DFT results

α-quartz SiO2 (P3221), Cr on Si's site, charge -1, spin 3/2, about C2 symmetry, nucleus: O with 1 Si at 1.57 Å and 1 Cr at 1.85 Å, 1.85 Å from the atom with the most spin, mean of 2 alike by PBEsol on HSE06 geometries -> Fermi contact hyperfine coupling a_iso of ¹⁷O -7.57 MHz, ¹⁷O axial hyperfine parameter b with A∥ = a + 2b -2.26 MHz, e²qQ/h for ¹⁷O -2.84 MHz, ∫(ρ↑ − ρ↓) dV over the atom's Voronoi cell 0.071 electrons